- fluorinated (110) surface of rutile SnO2 bearing 9.3 F atoms per nm², reaction Sn* + F* + Si(CH3)3(OCH3)(g) → Sn(OCH3)* + SiF(CH3)3(g) at a top Sn atom (originally bonded to 5 O and 1 F), cell area 1.29 nm²: RPBE//r2SCAN+rVV10 (remark: not checked against measurements; a state may be metastable; its electronic state is in doubt; sensitive to the slab's thickness) reaction energy of the ligand's uptake -0.16 eV